Calculated properties

With LAK on r2SCAN geometries, we obtain for a Zn atom (neighbours O at 1.92, 2.07, 2.07, 2.09 and 2.12 Å; nearest metal Zn at 3.02 Å; 4.39 Å from the defect) at interstitial H (charge 0; as H on metal; nearest metals Zn at 1.8 Å, Ga at 2.0 Å, Zn at 2.7 Å, In at 3.1 Å and Ga at 3.1 Å) in amorphous InGaZnO4 (cooled at 270 K/ps) (remark: a learned potential made the glass; the structure isn't a minimum in HSE06; the isotropic part lacks core polarization; this form is never the stable one in HSE06) an isotropic ⁶⁷Zn hyperfine coupling constant of -4.9 MHz, a smallest-magnitude principal component of the zinc-67 hyperfine interaction of -3.5 MHz, a principal ⁶⁷Zn hyperfine coupling constant of intermediate magnitude of -4.5 MHz and a ⁶⁷Zn HFC tensor principal value of greatest magnitude of -6.6 MHz. Calculations on a Zn atom (neighbours O at 1.89, 1.90 and 1.97 Å; nearest metal Ga at 2.89 Å; 2.1 Å from the defect) at an O vacancy (charge +1; the missing O was bonded to 1 In, 1 Ga and 1 Zn; nearest metals Ga at 1.9 Å, Zn at 2.1 Å, Zn at 2.6 Å, In at 3.0 Å and Ga at 3.7 Å) in amorphous In-Ga-Zn-O (In:Ga:Zn = 2:1:2) with LAK on r2SCAN geometries (remark: not checked against measurements; a learned potential made the glass; the isotropic part lacks core polarization; this form is never the stable one in HSE06) yield an isotropic ⁶⁷Zn hyperfine coupling constant of 94.0 MHz, a smallest-magnitude principal component of the zinc-67 hyperfine interaction of 83.0 MHz, a principal ⁶⁷Zn hyperfine coupling constant of intermediate magnitude of 87.0 MHz and a ⁶⁷Zn HFC tensor principal value of greatest magnitude of 113 MHz. Calculations on a Zn atom (neighbours O at 1.90, 1.94 and 2.00 Å; nearest metal Ga at 2.85 Å; 1.85 Å from the defect) with the most spin in its sphere at an O vacancy (charge +1; the missing O was bonded to 1 Ga and 3 Zn; nearest metals Zn at 1.8 Å, Zn at 1.8 Å, Zn at 2.1 Å, Ga at 2.7 Å and In at 3.5 Å) in amorphous In-Ga-Zn-O (In:Ga:Zn = 1:2:1) with HSE06 on r2SCAN geometries (remark: not checked against measurements; a learned potential made the glass; it may ionize in a larger cell; the isotropic part lacks core polarization; this form is never the stable one in HSE06) yield an isotropic ⁶⁷Zn hyperfine coupling constant of 265 MHz, a smallest-magnitude principal component of the zinc-67 hyperfine interaction of 254 MHz, a principal ⁶⁷Zn hyperfine coupling constant of intermediate magnitude of 258 MHz and a ⁶⁷Zn HFC tensor principal value of greatest magnitude of 282 MHz. With LAK on r2SCAN geometries, we obtain for a Zn atom (neighbours O at 1.91, 1.91 and 2.05 Å; nearest metal Zn at 2.87 Å; 1.92 Å from the defect) with the most spin in its sphere at an O vacancy (charge +1; the missing O was bonded to 1 In and 2 Zn; nearest metals Zn at 1.9 Å, Zn at 1.9 Å, In at 2.3 Å, Zn at 2.8 Å and Zn at 3.1 Å) in amorphous In-Ga-Zn-O (In:Ga:Zn = 5:1:6) (remark: not checked against measurements; a learned potential made the glass; it may ionize in a larger cell; the isotropic part lacks core polarization; this form is never the stable one in HSE06) an isotropic ⁶⁷Zn hyperfine coupling constant of 153 MHz, a smallest-magnitude principal component of the zinc-67 hyperfine interaction of 142 MHz, a principal ⁶⁷Zn hyperfine coupling constant of intermediate magnitude of 147 MHz and a ⁶⁷Zn HFC tensor principal value of greatest magnitude of 170 MHz. Calculations on a Zn atom (neighbours O at 1.90, 1.93, 1.98 and 2.02 Å; nearest metal Zn at 2.73 Å; 4.25 Å from the defect) at an O vacancy (charge +1; the missing O was bonded to 1 Ga and 3 Zn; nearest metals Ga at 1.7 Å, Zn at 1.8 Å, Zn at 2.8 Å, Zn at 2.8 Å and Zn at 3.1 Å) in amorphous Ga-Zn-O with Ga:Zn = 1:5 with LAK on r2SCAN geometries (remark: not checked against measurements; a learned potential made the glass; the isotropic part lacks core polarization; this form is never the stable one in HSE06) yield an isotropic ⁶⁷Zn hyperfine coupling constant of 17.8 MHz, a smallest-magnitude principal component of the zinc-67 hyperfine interaction of 16.7 MHz, a principal ⁶⁷Zn hyperfine coupling constant of intermediate magnitude of 16.9 MHz and a ⁶⁷Zn HFC tensor principal value of greatest magnitude of 20.0 MHz. Calculations on a Zn atom (neighbours O at 1.92, 1.92, 2.02 and 2.32 Å; nearest metal Ga at 2.87 Å; 2.09 Å from the defect) at an O vacancy (charge +1; the missing O was bonded to 4 Zn; nearest metals Zn at 1.7 Å, Zn at 2.1 Å, Zn at 2.1 Å, Zn at 2.6 Å and Zn at 3.2 Å) in amorphous Ga-Zn oxide (Ga:Zn = 1:2) with LAK on r2SCAN geometries (remark: not checked against measurements; a learned potential made the glass; the isotropic part lacks core polarization; this form is never the stable one in HSE06) yield an isotropic ⁶⁷Zn hyperfine coupling constant of 2.9 MHz, a smallest-magnitude principal component of the zinc-67 hyperfine interaction of 2.5 MHz, a principal ⁶⁷Zn hyperfine coupling constant of intermediate magnitude of -3.0 MHz and a ⁶⁷Zn HFC tensor principal value of greatest magnitude of 9.2 MHz. With r2SCAN, we obtain for a Zn atom (neighbours O at 1.87, 1.93 and 1.99 Å; nearest metal Ga at 3.06 Å; 2.1 Å from the defect) at an O vacancy holding one H (charge 0; as H on metal; the missing O was bonded to 2 Ga and 1 Zn; nearest metals Zn at 2.1 Å, In at 2.1 Å, In at 2.5 Å, Ga at 3.2 Å and Ga at 3.6 Å) in amorphous In-Ga-Zn-O (In:Ga:Zn = 2:3:1) (remark: not checked against measurements; a learned potential made the glass; the isotropic part lacks core polarization; this form is never the stable one in HSE06) an isotropic ⁶⁷Zn hyperfine coupling constant of 26.3 MHz, a smallest-magnitude principal component of the zinc-67 hyperfine interaction of 20.9 MHz, a principal ⁶⁷Zn hyperfine coupling constant of intermediate magnitude of 24.7 MHz and a ⁶⁷Zn HFC tensor principal value of greatest magnitude of 33.3 MHz. Calculations on a Zn atom (neighbours O at 1.90, 1.91, 1.99 and 2.06 Å; nearest metal Zn at 2.87 Å; 4.37 Å from the defect) at an O vacancy (charge +1; the missing O was bonded to 1 In and 2 Zn; nearest metals Zn at 1.9 Å, In at 2.0 Å, Zn at 2.9 Å, Zn at 3.3 Å and Zn at 3.4 Å) in amorphous In-Zn oxide (In:Zn = 1:2) with HSE06 on r2SCAN geometries (remark: not checked against measurements; a learned potential made the glass; it may ionize in a larger cell; the isotropic part lacks core polarization; this form is never the stable one in HSE06) yield an isotropic ⁶⁷Zn hyperfine coupling constant of 13.3 MHz, a smallest-magnitude principal component of the zinc-67 hyperfine interaction of 12.3 MHz, a principal ⁶⁷Zn hyperfine coupling constant of intermediate magnitude of 12.5 MHz and a ⁶⁷Zn HFC tensor principal value of greatest magnitude of 15.2 MHz. With LAK on r2SCAN geometries, we obtain for a Zn atom (neighbours O at 1.89, 1.99, 2.06 and 2.09 Å; nearest metal In at 2.99 Å; 3.25 Å from the defect) at an O vacancy holding two H (charge +1; as two H on metals; the missing O was bonded to 2 In and 2 Zn; nearest metals Zn at 1.8 Å, Zn at 2.4 Å, In at 2.5 Å, In at 2.6 Å and Zn at 2.7 Å) in amorphous In-Zn oxide (In:Zn = 1:3) (remark: a learned potential made the glass; the structure isn't a minimum in HSE06; the isotropic part lacks core polarization; this form is never the stable one in HSE06) an isotropic ⁶⁷Zn hyperfine coupling constant of -7.3 MHz, a smallest-magnitude principal component of the zinc-67 hyperfine interaction of -6.4 MHz, a principal ⁶⁷Zn hyperfine coupling constant of intermediate magnitude of -7.2 MHz and a ⁶⁷Zn HFC tensor principal value of greatest magnitude of -8.2 MHz. With HSE06 on r2SCAN geometries, we obtain for a Zn atom (neighbours O at 1.92, 1.93, 2.13 and 2.18 Å; nearest metal Zn at 2.86 Å; 2.14 Å from the defect) at an O vacancy (charge +1; the missing O was bonded to 1 Ga and 3 Zn; nearest metals Ga at 1.8 Å, Zn at 1.9 Å, Zn at 2.1 Å, Zn at 2.6 Å and Ga at 3.1 Å) in amorphous In-Ga-Zn oxide (In:Ga:Zn = 1:3:6) (remark: not checked against measurements; a learned potential made the glass; the isotropic part lacks core polarization; this form is never the stable one in HSE06) an isotropic ⁶⁷Zn hyperfine coupling constant of 35.5 MHz, a smallest-magnitude principal component of the zinc-67 hyperfine interaction of 33.5 MHz, a principal ⁶⁷Zn hyperfine coupling constant of intermediate magnitude of 33.7 MHz and a ⁶⁷Zn HFC tensor principal value of greatest magnitude of 39.5 MHz. With HSE06 on r2SCAN geometries, we obtain for a Zn atom (neighbours O at 1.94, 1.96, 1.96 and 2.03 Å; nearest metal Zn at 2.64 Å; 3.41 Å from the defect) at an O vacancy (charge +1; the missing O was bonded to 1 Ga and 2 Zn; nearest metals Ga at 1.7 Å, Zn at 1.9 Å, Zn at 2.8 Å, Ga at 3.3 Å and Zn at 3.4 Å) in amorphous In-Ga-Zn-O (In:Ga:Zn = 1:1:4) (remark: not checked against measurements; a learned potential made the glass; the isotropic part lacks core polarization; this form is never the stable one in HSE06) an isotropic ⁶⁷Zn hyperfine coupling constant of -8.2 MHz, a smallest-magnitude principal component of the zinc-67 hyperfine interaction of -8.1 MHz, a principal ⁶⁷Zn hyperfine coupling constant of intermediate magnitude of -8.2 MHz and a ⁶⁷Zn HFC tensor principal value of greatest magnitude of -8.4 MHz. Calculations on a Zn atom (neighbours O at 1.97, 1.98, 1.99, 2.20 and 2.33 Å; nearest metal Ga at 2.90 Å; 4.15 Å from the defect) at an O vacancy holding one H (charge 0; as H on metal; the missing O was bonded to 2 Ga and 1 Zn; nearest metals Ga at 1.7 Å, Ga at 1.8 Å, Zn at 2.4 Å, Ga at 2.9 Å and Ga at 3.1 Å) in amorphous Ga-Zn-O with Ga:Zn = 5:1 with HSE06 on r2SCAN geometries (remark: not checked against measurements; a learned potential made the glass; the isotropic part lacks core polarization; this form is never the stable one in HSE06) yield an isotropic ⁶⁷Zn hyperfine coupling constant of 8.2 MHz, a smallest-magnitude principal component of the zinc-67 hyperfine interaction of 7.5 MHz, a principal ⁶⁷Zn hyperfine coupling constant of intermediate magnitude of 7.7 MHz and a ⁶⁷Zn HFC tensor principal value of greatest magnitude of 9.3 MHz. With HSE06 on r2SCAN geometries, we obtain for a Zn atom (neighbours O at 1.85, 1.88 and 1.93 Å; nearest metal Ga at 2.78 Å; 2.17 Å from the defect) at an O vacancy (charge +1; the missing O was bonded to 1 In and 2 Zn; nearest metals In at 2.0 Å, Zn at 2.1 Å, Zn at 2.2 Å, In at 3.3 Å and Ga at 3.5 Å) in amorphous In-Ga-Zn-O (In:Ga:Zn = 3:1:2) (remark: not checked against measurements; a learned potential made the glass; the isotropic part lacks core polarization; this form is never the stable one in HSE06) an isotropic ⁶⁷Zn hyperfine coupling constant of 13.6 MHz, a smallest-magnitude principal component of the zinc-67 hyperfine interaction of 9.8 MHz, a principal ⁶⁷Zn hyperfine coupling constant of intermediate magnitude of 11.5 MHz and a ⁶⁷Zn HFC tensor principal value of greatest magnitude of 19.6 MHz. Calculations on a Zn atom (neighbours O at 1.94, 1.98, 2.05, 2.22 and 2.27 Å; nearest metal Ga at 3.12 Å; 3.34 Å from the defect) at an O vacancy holding one H (charge 0; as H on metal; the missing O was bonded to 2 Ga and 1 Zn; nearest metals Ga at 1.6 Å, Ga at 1.8 Å, Zn at 2.1 Å, Ga at 3.2 Å and Ga at 3.3 Å) in amorphous Ga-Zn-O with Ga:Zn = 2:1 with r2SCAN (remark: not checked against measurements; a learned potential made the glass; the isotropic part lacks core polarization; this form is never the stable one in HSE06) yield an isotropic ⁶⁷Zn hyperfine coupling constant of 13.4 MHz, a smallest-magnitude principal component of the zinc-67 hyperfine interaction of 11.9 MHz, a principal ⁶⁷Zn hyperfine coupling constant of intermediate magnitude of 12.6 MHz and a ⁶⁷Zn HFC tensor principal value of greatest magnitude of 15.7 MHz. With r2SCAN, we obtain for a Zn atom (neighbours O at 1.91, 2.00 and 2.04 Å; nearest metal In at 3.05 Å; 1.99 Å from the defect) at an O vacancy (charge +1; the missing O was bonded to 1 In and 2 Zn; nearest metals In at 2.0 Å, Zn at 2.0 Å, Zn at 2.5 Å, In at 3.4 Å and In at 3.4 Å) in amorphous In-Ga-Zn-O (In:Ga:Zn = 1:3:2) (remark: not checked against measurements; a learned potential made the glass; the isotropic part lacks core polarization; this form is never the stable one in HSE06) an isotropic ⁶⁷Zn hyperfine coupling constant of 141 MHz, a smallest-magnitude principal component of the zinc-67 hyperfine interaction of 135 MHz, a principal ⁶⁷Zn hyperfine coupling constant of intermediate magnitude of 136 MHz and a ⁶⁷Zn HFC tensor principal value of greatest magnitude of 153 MHz. Calculations on a Zn atom (neighbours O at 1.88, 1.94 and 1.94 Å; nearest metal Ga at 2.80 Å; 2.35 Å from the defect) at an O vacancy holding one H (charge 0; as H on metal; the missing O was bonded to 1 Ga and 3 Zn; nearest metals Zn at 1.7 Å, Zn at 2.0 Å, Ga at 2.2 Å, Zn at 2.3 Å and Ga at 3.3 Å) in amorphous Ga-Zn-O with Ga:Zn = 1:1 with HSE06 on r2SCAN geometries (remark: not checked against measurements; a learned potential made the glass; the isotropic part lacks core polarization; this form is never the stable one in HSE06) yield an isotropic ⁶⁷Zn hyperfine coupling constant of 44.9 MHz, a smallest-magnitude principal component of the zinc-67 hyperfine interaction of 36.2 MHz, a principal ⁶⁷Zn hyperfine coupling constant of intermediate magnitude of 42.8 MHz and a ⁶⁷Zn HFC tensor principal value of greatest magnitude of 55.6 MHz.